First-principles data

compound & symmetry & system & theory & remark & surface energy γ [J m⁻²] \\
\hline
(11-20) Sn$_{3}$Se$_{2}$Te surface & P-3m1, trigonal & slab thickness = 6.5 Å & revTPSS & doubtful: it includes the strain energy of another functional's geometry & 0.5 \\
C14 ZrAl2 & P63/mmc & (10-10) surface, 13.7 Å film & EAM (force field) & - & 1.2 \\
(001) Ta$_{3}$GeSi$_{5}$ surface & C2, monoclinic & slab thickness = 19.8 Å & DFT (PBEsol) & - & 2.6 \\
(001) r-TiAl$_{2}$ surface & - & slab thickness = 12.2 Å & PET-OMAD-S (machine-learned potential) & - & 1.7 \\
(10-10) Ba$_{3}$NBi surface & P6$_{3}$/mmc, hexagonal & slab thickness = 6.7 Å & AM05 & doubtful: it includes the strain energy of another functional's geometry & 0.4 \\
(110) rock-salt ScN surface & Fm-3m, cubic & slab thickness = 15.8 Å & DFT (PBEsol) & - & 2.9 \\
(100) monoclinic Ga$_{2}$O$_{3}$ surface & - & slab thickness = 17.9 Å & PW91 & doubtful: it includes the strain energy of another functional's geometry & 0.5 \\
α-quartz GeO2 & P3121 & (0001) surface, 7.5 Å film & PET-OMat-S+D3(BJ) (machine-learned potential) & - & 1.0 \\
wurtzite CdSe & P63mc & (11-20) surface, 8.6 Å film & DFT (r2SCAN) & - & 0.3 \\
(001) GeSb surface & Fm-3m, cubic & slab thickness = 5.7 Å & DFT (PBE) & doubtful: it includes the strain energy of another functional's geometry & 0.1 \\
ZrPtSi2 & Pmc21 & (010) surface, 20.8 Å film & DFT (PBE) & doubtful: it includes the strain energy of another functional's geometry & 2.3 \\
(001) Ni$_{3}$In$_{2}$Bi$_{2}$ surface & C2/m, monoclinic & slab thickness = 10.2 Å & DFT (PBEsol) & - & 0.7 \\